Simulation summary

Q: What does HSE06 give for Cu at an interstitial site in cubic Al4Sb3As (P-43m) (ordered alloy)?
A: The minimum Cu–Al interatomic distance in charge state +1 is 2.61 Å.